First-principles data

VSSe (P3m1) by DFT-r2SCAN => average band velocity magnitude at E<sub>F</sub> 3.357 10⁵ m/s, spin polarisation near the Fermi level -0.08 %
Mn<sub>2</sub>SeTe (P-6m2) by DFT (LDA) => average band velocity magnitude at E<sub>F</sub> 2.992 10⁵ m/s, maximum local spin moment 3.844 μB